First-principles data

Ti8Co3Ag [P4/mmm, No. 123]
functional: MS-PBEl
electronic DOS in a window of about ±0.4 eV centered on the Fermi energy: 0.763 states/eV per atom
degree of spin polarisation around E_F: 4.62 %
largest atomic spin magnetic moment: 1.133 μ_B